Calculated properties

Compound	Space group	Theory	Energy relative to the P6̄2m ordering [meV per atom]
Ba2 Br3 I3 Pb1	P6̄	PBEsol	-1.686